rev-vdW-DF2 predicts that Mo(cyclo[C(CHCH3)CHCHCHCHCH])(PhEt) adsorbed on Mo(110) (PhEt: ethylbenzene) has a shortest Mo(adsorbate)–Mo(surface) bond length of 2.40 Å, a shortest interfacial C–Mo bond, adsorbate C to surface Mo of 2.14 Å, a shortest interfacial H–Mo bond, adsorbate H to surface Mo of 2.03 Å, a longest intra-adsorbate C-C bond length of 1.53 Å, a longest Mo–C bond in the adsorbed species of 2.42 Å and a longest C–H bond in the adsorbed species of 1.16 Å.